DFT results

LDA gives NbWMo in P3m1 (under 16 GPa pressure) (remark: doubtful: it includes the strain energy of another functional's geometry) an enthalpy relative to the C2/m structure of -6.72 meV/atom.